First-principles data

Formula & Symmetry & Theory & Lattice constant a [Å] & Lattice constant b [Å] & Lattice constant c [Å] & Density [g/cm³] & Mean distance to the nearest neighbour [Å] \\
\hline
orthorhombic ordered Sn0.25Ge0.5Si0.25O2 & Cmmm & DFT (PBEsol) & 6.235 & 6.347 & 5.866 & 6.010 & 1.861 \\